crystal	symmetry	case	theory	remark	VBM depth below vacuum [eV]
trigonal MgCd2STe2	#156	(11-20) face, 8.8 Å thin film	SG4	-	5.52
monoclinic MgBe2S3	#9	(010) face, 5.5 Å thin film	hybrid DFT (HSE06)	-	6.54
MgSc2SnO6	-	(10-10) film, about 9 Å thick (on the ordered crystal's own axes)	DFT (LDA)	-	5.66
LuYO4	-	(010) thin film, thickness: approx. 7 Å, indexing: ordered cell, substitution: La for outermost Lu	hybrid DFT (HSE06)	-	4.93
trigonal RaGaAs	#156	(11-20) face, 10.9 Å thin film	HISS	-	3.24
Cd2Hg3S2Te3	R3m	(11-20) surface, 8.8 Å film	HISS	-	5.94
wolframite-type GaTaO4	-	(010) face, 5.6 Å thin film	HISS+SOC	doubtful: the cells may differ in a second way, such as a distortion that only some of them made, so their differences needn't come from the stated change	9.24
Ti3Pt2NiSi3	P3m1	(11-20) surface, 8.1 Å film	r2SCAN+rVV10	-	4.30